Computed values

[DFT-r2SCAN] Rh3In3Sn (R-3m, #166): minimum Rh–In interatomic distance = 2.75 Å, minimum Rh–Sn interatomic distance = 2.75 Å
[DFT-r2SCAN] YAgF4 (I41md, #109): minimum Y–F interatomic distance = 2.12 Å, minimum Ag–F interatomic distance = 2.25 Å
[DFT-r2SCAN] Eu2O2(SO4) (C2/c): minimum S–O interatomic distance = 1.47 Å, minimum Eu–O interatomic distance = 2.30 Å
[DFT-r2SCAN] Sc2Pd5Ag (Pbam, #55): minimum Sc–Pd interatomic distance = 2.75 Å, minimum Pd–Ag interatomic distance = 2.78 Å
[DFT-r2SCAN] TmPtAs (P63/mmc): minimum Pt–As interatomic distance = 2.47 Å, minimum Tm–Pt interatomic distance = 2.97 Å, minimum Tm–As interatomic distance = 2.99 Å
[r2SCAN+rVV10] CaIn2Se4 (I422, #97): minimum In–Se interatomic distance = 2.60 Å, minimum Ca–Se interatomic distance = 3.23 Å
[r2SCAN+rVV10] Sn3Sb8 (R-3m, #166): nearest-neighbour Sb–Sb distance = 2.94 Å, minimum Sn–Sb interatomic distance = 2.97 Å
[DFT-r2SCAN] CaCuNpSe3 (Cmcm): minimum Cu–Se interatomic distance = 2.44 Å, minimum Np–Se interatomic distance = 2.92 Å, minimum Ca–Se interatomic distance = 3.00 Å
[DFT-r2SCAN] BaRuSi (P4/nmm): minimum Ru–Si interatomic distance = 2.37 Å, minimum Ba–Ru interatomic distance = 3.41 Å
[DFT-r2SCAN] YFe3Al9 (C2/m, #12): minimum Fe–Al interatomic distance = 2.50 Å, minimum Y–Al interatomic distance = 3.06 Å
[r2SCAN+rVV10] K2Bi2PaS6 (C2/m, #12): minimum Pa–S interatomic distance = 2.73 Å, minimum Bi–S interatomic distance = 2.81 Å, minimum K–S interatomic distance = 3.19 Å
[DFT-r2SCAN] CuAmOSe (P4/nmm): minimum Am–O interatomic distance = 2.32 Å, minimum Cu–Se interatomic distance = 2.49 Å
[DFT-r2SCAN] Mg5Ge3 (I4/mcm, #140): nearest-neighbour Ge–Ge distance = 2.48 Å, minimum Mg–Ge interatomic distance = 2.68 Å
[r2SCAN+rVV10] gallium oxychloride (Pmmn, #59): minimum Ga–O interatomic distance = 1.93 Å, minimum Ga–Cl interatomic distance = 2.34 Å
[DFT-r2SCAN] YMgRh4Sb2 (R-3m): minimum Mg–Rh interatomic distance = 2.49 Å, minimum Rh–Sb interatomic distance = 2.63 Å, minimum Y–Rh interatomic distance = 3.02 Å
[r2SCAN+rVV10] Fr3KSe2 (P-4m2, #115): minimum Fr–Se interatomic distance = 3.55 Å, minimum K–Se interatomic distance = 3.55 Å
[DFT-r2SCAN] ordered Rb0.75Na0.25F (I4/mmm, #139): minimum Na–F interatomic distance = 2.27 Å, minimum Rb–F interatomic distance = 2.72 Å
[DFT-r2SCAN] Pd2Pt2Cu (Immm, #71): nearest-neighbour Pt–Pt distance = 2.63 Å, minimum Pt–Cu interatomic distance = 2.71 Å, minimum Pd–Cu interatomic distance = 2.72 Å
[DFT-r2SCAN] CaMg4Ag5 (P4/mmm, #123): minimum Mg–Ag interatomic distance = 2.84 Å, minimum Ca–Ag interatomic distance = 3.18 Å
[r2SCAN+rVV10] Ac(OH)2I (P21/m, #11): minimum O–H interatomic distance = 0.97 Å, minimum Ac–O interatomic distance = 2.53 Å, minimum H–I interatomic distance = 2.92 Å
[r2SCAN+rVV10] Cs9AlO4 (I4/mcm, #140): minimum Al–O interatomic distance = 1.80 Å, minimum Cs–O interatomic distance = 2.86 Å, nearest-neighbour Cs–Cs distance = 3.99 Å
[r2SCAN+rVV10] Rb2PtBr3Cl (Amm2, #38): minimum Pt–Cl interatomic distance = 2.33 Å, minimum Pt–Br interatomic distance = 2.44 Å, minimum Rb–Cl interatomic distance = 3.32 Å
[DFT-r2SCAN] YCuGa5 (P4/mmm, #123): minimum Cu–Ga interatomic distance = 2.53 Å, nearest-neighbour Ga–Ga distance = 2.64 Å, minimum Y–Ga interatomic distance = 2.98 Å
[r2SCAN+U] Cr5O8 (C2/m): minimum Cr–O interatomic distance = 1.86 Å
[DFT-r2SCAN] Pt2Cu3Ga8 (Cmmm, #65): minimum Pt–Ga interatomic distance = 2.48 Å, minimum Cu–Ga interatomic distance = 2.54 Å
[r2SCAN+rVV10] C9H13N3O5 (P21): minimum H–O interatomic distance = 0.99 Å, minimum C–H interatomic distance = 1.08 Å, nearest-neighbour N–N distance = 1.31 Å, minimum C–N interatomic distance = 1.35 Å, minimum C–O interatomic distance = 1.40 Å
[DFT-r2SCAN] Zr5Zn4Si4 (I4/m, #87): minimum Zn–Si interatomic distance = 2.51 Å, minimum Zr–Si interatomic distance = 2.72 Å
[r2SCAN+rVV10] MgIn2Te2Se2 (C2, #5): minimum Mg–Se interatomic distance = 2.59 Å, minimum In–Se interatomic distance = 2.62 Å, minimum In–Te interatomic distance = 2.78 Å
[r2SCAN+rVV10] Rb3Ca2PaS6 (C2/m): minimum Pa–S interatomic distance = 2.67 Å, minimum Ca–S interatomic distance = 2.85 Å, minimum Rb–S interatomic distance = 3.27 Å
[DFT-r2SCAN] La2Cu3Ga (Imm2, #44): nearest-neighbour Cu–Cu distance = 2.43 Å, minimum Cu–Ga interatomic distance = 2.44 Å, minimum La–Cu interatomic distance = 3.15 Å
[DFT-r2SCAN] BaRh2In2 (I4/mmm, #139): minimum Rh–In interatomic distance = 2.64 Å, minimum Ba–Rh interatomic distance = 3.59 Å
[r2SCAN+U] Li6Cr2O7 (P-1, #2): minimum Cr–O interatomic distance = 1.79 Å, minimum Li–O interatomic distance = 1.93 Å